DFT results

At the DSH level, MgKRbGeO4 (space group I-4) shows a calculated band gap of 7.62 eV. At the DFT (PBEsol) level, Ag2LiSO4F (space group P-42m) shows a calculated band gap of 1.02 eV. At the r2SCAN meta-GGA level, ordered LiIn0.5Al0.5Te2 (space group I-4) shows a calculated band gap of 2.16 eV. According to HSE06 hybrid DFT, ordered ScGa0.5Al1.5P3 (space group P31m) has a calculated band gap of 2.59 eV.